DFT results

| Crystal | Symmetry | System | Theory | Remark | Result | measured |
|---|---|---|---|---|---|---|
| tetragonal ordered Ba2As0.5P0.5 | P4/mmm | - | MACE-MPA-0 (machine-learned potential) | - | modulus of rigidity (Hill average) 8.62 GPa; VRH-averaged elastic modulus E 23.43 GPa; c11 40.13 GPa; c12 27.58 GPa; c13 16.20 GPa; c33 50.39 GPa | - |
| Ba4GeS5 | I4 | - | HSE06 hybrid DFT | - | effective mass of electrons 0.47 mₑ | - |
| SC16 aluminum arsenide | - | - | DFT-LDA | doubtful: it includes the strain energy of another functional's geometry | enthalpy of formation -0.37 eV/atom | AlAs (F-43m): formation enthalpy -28 kcal/mol |
| tetragonal Na2CdZrO4 | I-4 | - | DFT (PBEsol) | - | enthalpy of formation -2.08 eV/atom | - |
| trigonal LiZrSe2 | P-3m1 | uniaxial [0001] strain of -1.5% | HSEsol | without LO-TO splitting | highest-frequency Γ mode without LO–TO splitting 354 cm-1 | - |
| BaFe2PAs | I4mm | +0.75% uniaxial strain along [100] | HSE06 hybrid DFT | - | volume per atom 18.3 Å3/atom | - |
| rhombohedral CsYIn2Br6 | R3 | - | DFT (PBEsol) | - | c33 12.79 GPa; c44 4.54 GPa; Poisson's ratio (Hill) 0.427; longitudinal sound velocity v_l (polycrystalline) 1.982 km/s; polycrystalline shear wave velocity 0.705 km/s; Debye temperature (elastic) 70.13 K | - |
| TiMo3S5Se3 | P3m1 | - | rVV10 | - | electronic DOS in a window of about ±0.4 eV centered on the Fermi energy 0.527 states/eV per atom; modulus of rigidity (Hill average) 30.92 GPa; VRH-averaged elastic modulus E 76.42 GPa; c11 145.0 GPa; c12 17.78 GPa; c13 21.90 GPa | - |
| monoclinic SnCd3STe3 | Pm | using the SnGe3STe3 cell parameters | HSE06 hybrid DFT | - | electronic DOS in a window of about ±0.2 eV centered on the Fermi energy 0.096 states/eV per atom | - |
| orthorhombic ordered In0.5Ga0.5BSb2 | Amm2 | - | DFT (PBEsol) | - | enthalpy of formation 0.35 eV/atom | - |
| orthorhombic FrK3Br4 | Cmmm | - | r2SCAN meta-GGA | - | effective mass of electrons 0.38 mₑ | - |
| trigonal Sc2InAl3N6 | P-3m1 | - | WC | - | hole effective mass (harmonic mean over directions) 0.637 mₑ | - |